With PET-OMAD-S (machine-learned potential), we obtain for trigonal BaZrPd₂Sb₂ (#164) (remark: without LO-TO splitting) an ω_max(Γ) of 180 cm^-1.
With DFT-PBEsol, we obtain for Y3Bi2S (P-3m1) (remark: without LO-TO splitting) an ω_max(Γ) of 246 cm^-1.